First-principles data

According to r²SCAN+rVV10, Ag1 Na1 Sn1 Te2 in P4/nmm has a total magnetic moment per atom of 0.00 μB/atom. At the r²SCAN+rVV10 level, F7 Hf1 Ni1 in P212121 (remark: the magnetic order is undecided) shows a total magnetic moment per atom of 0.33 μB/atom. According to r²SCAN, Bi1 Nb2 O6 in Pmc21 (remark: the magnetic order is undecided) has a largest atomic magnetic moment of 0.24 Bohr magnetons, a magnetic polarization J of 0.09 T, an abs(P(E_F)) of 91 % and an energy of the lowest non-ferromagnetic order relative to the ferromagnetic state of 1 meV per magnetic atom. According to r²SCAN, a (10-14)-oriented Bi1 Ca1 O6 Sr1 Ta1 surface in R3 has a surface energy γ of 0.97 J/m². According to r²SCAN+rVV10, Sr2AlSi2O6N in P-421m has a total magnetic moment per atom of 0.00 μB/atom. At the r²SCAN+D4 level, β-As2Te3 shows a total magnetic moment per atom of 0.00 μB/atom. According to r²SCAN+rVV10, anosovite-type Ta3N5 has a total magnetic moment per atom of 0.00 μB/atom. According to r²SCAN, Cu2 Ge5 P8 Zn1 in C2 has a ΔE_f of -0.17 eV atom⁻¹.